Simulation summary

Compound	Symmetry	Functional	Density of states within about 0.4 eV of the Fermi level [states/eV per atom]
TaIr	Pmma	SG4	0.770